Calculated properties

Calculations on the neutral v_Sn defect (next to 4 Sn) in ordered Ge0.125Sn0.875 (P-43m) (supercell of 32 atoms) with PBE yield a density of electronic states g(E) within roughly 0.4 eV on either side of the Fermi level of 0.330 states/eV per atom.
With HSE06@PBE, we obtain for a free-standing 2D crystal of 3R-MoS2 (3 layers thick) a calculated bandgap energy of 1.51 eV.
With SevenNet-l3i5 (machine-learned potential), we obtain for the (001) surface of AuBe (P213) (9.3 Å film) a surface energy of 0.83 J/m2.
Calculations on the (11-20) surface of Mg2AsI (R3m) (11.2 Å film) with PBE+D3 yield a valence band maximum below the vacuum level of 4.99 eV.